First-principles data

compound; space group; system; functional; remark; result
rhombohedral intermetallic Ti2VMo2; R-3m, no. 166; 2 GPa; HSE12s; -; density of states within about 0.2 eV of the Fermi level 0.969 states/eV per atom
SrCu2GeSb2; P-3m1; +2% biaxial strain in the (0001) plane; TM; -; density of states within about 0.2 eV of the Fermi level 0.145 states/eV per atom
tetragonal intermetallic CoPtRh3Al3; P4mm, no. 99; -; PBEsol+SOC; doubtful; density of states within about 0.2 eV of the Fermi level 0.706 states/eV per atom
Ti2Ni4SnGa; P4/mmm; -; r²SCAN; -; density of states within about 0.2 eV of the Fermi level 0.823 states/eV per atom
orthorhombic Sc3RhNi2Ge3 (scandium rhodium nickel germanide); Amm2, no. 38; shear strain of +6.75% between the [001] and [010] directions; r²SCAN; -; "density of states within about 0.2 eV of the Fermi level 0.468 states/eV per atom; energy relative to the unstrained cell 17.54 meV/atom; shear stress 5.234 GPa"
monoclinic intermetallic Sc2Zr3Co2; C2/m, no. 12; 4.5 GPa; N12; -; density of states within about 0.2 eV of the Fermi level 1.178 states/eV per atom
rhombohedral IrNiGe2Si2; R-3m, no. 166; -; r²SCAN-L; -; density of states within about 0.2 eV of the Fermi level 0.303 states/eV per atom
rhombohedral Ni3Tl2SeS; R3m, no. 160; -; BLYP; -; density of states within about 0.2 eV of the Fermi level 0.700 states/eV per atom
tetragonal intermetallic TiFe2Al; P4/mmm, no. 123; (100) in-plane biaxial strain of -2.25%, no out-of-plane cell relaxation; vdW-DF2; -; "density of states within about 0.2 eV of the Fermi level 1.227 states/eV per atom; mean Fermi velocity 1.957 10⁵ m/s; largest spin moment on one atom 0.041 μB; energy relative to the unstrained cell 18.05 meV/atom; mean in-plane stress, positive in tension -9.977 GPa"
orthorhombic intermetallic CuPtNi2Al2; Amm2, no. 38; -; HISS; -; density of states within about 0.2 eV of the Fermi level 0.263 states/eV per atom
Ru2Nb2C3; C2/m; on the lattice of Cr2Nb2C3; BLYP; -; density of states within about 0.2 eV of the Fermi level 0.488 states/eV per atom
orthorhombic Cr3B4 (chromium boride); Immm, no. 71; -; r²SCAN+rVV10; -; density of states within about 0.2 eV of the Fermi level 0.590 states/eV per atom
hexagonal MoReS4 (molybdenum rhenium sulfide); P-6m2, no. 187; in the MoReSe4 lattice; vdW-DF-cx; -; density of states within about 0.2 eV of the Fermi level 0.447 states/eV per atom
trigonal Ag2CeN2 (silver cerium nitride); P-3m1, no. 164; +2.4% biaxial strain parallel to (0001); optB88-vdW; -; density of states within about 0.2 eV of the Fermi level 0.104 states/eV per atom
rhombohedral TcCuF6 (technetium copper fluoride); R-3, no. 148; in the TcAgF6 lattice; r²SCAN; doubtful: the average over energy may be far from the value at the Fermi level itself, and can even change the other way; density of states within about 0.2 eV of the Fermi level 1.756 states/eV per atom
rhombohedral intermetallic PtAu2AgIn2; R3m, no. 160; 3 GPa; WC; -; density of states within about 0.2 eV of the Fermi level 0.383 states/eV per atom
tetragonal USbBi; P4/nmm, no. 129; +1.2% biaxial strain parallel to (100); PBEsol; -; "density of states within about 0.2 eV of the Fermi level 2.632 states/eV per atom; spin polarisation near the Fermi level 85.33 %; largest spin moment on one atom 1.950 μB; energy relative to the unstrained cell 1.639 meV/atom; mean in-plane stress, positive in tension 0.947 GPa"
body-centered cubic Sr; -; +1.5% biaxial strain parallel to (111); WC; -; "density of states within about 0.2 eV of the Fermi level 1.504 states/eV per atom; mean Fermi velocity 2.563 10⁵ m/s"
rhombohedral intermetallic Mg2RhAl3; R-3m, no. 166; 15 GPa; PBEsol; -; density of states within about 0.2 eV of the Fermi level 0.302 states/eV per atom
tetragonal intermetallic Sr2Zn3Ga4Pb; P-4m2, no. 115; uniaxial strain ∥ [110]: +1.6%, transverse dimensions constant; PBEsol; -; "density of states within about 0.2 eV of the Fermi level 0.336 states/eV per atom; energy relative to the unstrained cell 1.516 meV/atom; uniaxial stress, positive in tension 1.457 GPa"
beta-Nb2C; P-31m, no. 162; -3% uniaxial deformation along [11-20]; PBEsol; -; "density of states within about 0.2 eV of the Fermi level 0.444 states/eV per atom; energy relative to the unstrained cell 12.89 meV/atom; uniaxial stress, positive in tension -9.741 GPa"
hexagonal Ni3C (nickel carbide); P6_322, no. 182; -; LDA; -; density of states within about 0.2 eV of the Fermi level 0.645 states/eV per atom
rhombohedral intermetallic CaCoPt2Ga4; R-3m, no. 166; -; r²SCAN; -; "density of states within about 0.2 eV of the Fermi level 0.354 states/eV per atom; spin polarisation near the Fermi level -12.18 %; largest spin moment on one atom 1.331 μB"
orthorhombic Hf2ZrCrN4 (hafnium zirconium chromium nitride); Pmmm, no. 47; -; HSE12s; -; "density of states within about 0.2 eV of the Fermi level 0.225 states/eV per atom; spin polarisation near the Fermi level -1.18 %; shear modulus (Hill average) 181.1 GPa; Young's modulus (Hill average) 439.4 GPa; largest spin moment on one atom 3.027 μB; Poisson's ratio (Hill average) 0.213"